Simulation summary

[DFT (r2SCAN)] MgAgAs-type PtErSb, (100) slab, half a layer of Pt termination above ErSb, from the bulk band edges (remark: 4f levels left out): electron affinity = 3.58 eV
[hybrid DFT (HSE06)] WMnSrBaO6 (F-43m, No. 216), (110) slab, 2 O termination above BaSrMnWO2, from the bulk band edges: electron affinity = 2.60 eV
[r²SCAN+rVV10] Al2AuCuTe4 (I-4, No. 82), (102) slab, Te termination above CuAuAl2Te3, from the bulk band edges: electron affinity = 3.73 eV
[DFT (r2SCAN)] MoSr3O6 (P21/c, No. 14), (001) slab, O termination above 2 Sr, from the bulk band edges: electron affinity = 2.00 eV